An O atom (bonded to 2 Ga and 1 Zn; 3.55 Å from the defect) at an O vacancy (charge +2; the missing O was bonded to 2 Ga and 1 Zn; nearest metals Ga at 1.9 Å, Ga at 2.1 Å, Zn at 2.5 Å, Ga at 3.4 Å and Ga at 3.5 Å) in amorphous Ga-Zn mixed oxide with a molar Ga-to-Zn ratio of 2:1 was studied in HSE06 on r2SCAN geometries (remark: such values missed their lab check; a learned potential made the glass; the sign means little, as η is near 1), where its quadrupole coupling C_Q of ¹⁷O equals -3.35 MHz.